Computed values

TiO2(110) [P42/mnm] on cubic ScPtSb(110) was studied in r²SCAN+rVV10, where its work of separation equals 1.58 J/m², its shortest distance across equals 1.96 Å and its interface dipole equals 0.71 eV.
cubic TiPtGe(110) on tetragonal BaTiO3(100) was studied in r²SCAN+rVV10, where its work of separation equals 1.82 J/m², its shortest distance across equals 1.99 Å and its interface dipole equals 0.34 eV.
Within r²SCAN+rVV10, hexagonal Pd2Ge(10-10) on tetragonal AlInP2(100) [zincblende (110)] (remark: this method failed a lab check: work of separation) is found to have a work of separation of 1.81 J/m².
hexagonal YGa2(10-11) on cubic HfRu(110) was studied in r²SCAN+rVV10, where its work of separation equals 3.05 J/m², its shortest distance across equals 2.54 Å and its contact potential equals -0.31 eV.
cubic LaAlO3(100) on cubic BaO(100) was studied in r²SCAN+rVV10, where its work of separation equals 2.90 J/m², its shortest distance across equals 1.84 Å and its interface dipole equals 2.41 eV.
orthorhombic SrZrO3(001) on cubic ZnSe(110) was studied in r²SCAN+rVV10, where its work of separation equals 1.05 J/m², its shortest distance across equals 1.95 Å and its interface dipole equals -1.16 eV.
InSe(0001) [P63/mmc] on cubic CeO2(111) was studied in r²SCAN+rVV10, where its work of separation equals 0.43 J/m², its shortest distance across equals 3.40 Å and its interface dipole equals -0.38 eV.
β-BaB2O4(11-20) on cubic PbSe(111) was studied in r²SCAN+rVV10, where its work of separation equals 0.79 J/m², its shortest distance across equals 2.45 Å and its interface dipole equals -0.88 eV.
Within r²SCAN+rVV10, Mo(110) in contact with anatase-type TiO2(001) (remark: this method failed a lab check: a work of adhesion's change between two substrates) is found to have a work of separation of 2.18 J/m², a work of adhesion (at most twice the metal's surface energy) of 2.18 J/m² and a contact angle of 111 degrees.
K(110) in contact with BaF2(111) was studied in r²SCAN+rVV10 (remark: this method failed a lab check: a work of adhesion's change between two substrates), where its work of separation equals 0.24 J/m² and its work of adhesion (at most twice the metal's surface energy) equals 0.24 J/m².
Within r²SCAN+rVV10, F-43m SiGe(110) on F-43m AlAs(110) is found to have a work of separation of 2.30 J/m², a shortest distance across of 2.40 Å and an interface dipole of 0.42 eV.
Within r²SCAN+rVV10, cubic ScN(100) on cubic ErAuSn(100) is found to have a work of separation of 0.90 J/m², a shortest distance across of 2.18 Å and an interface dipole of -0.60 eV.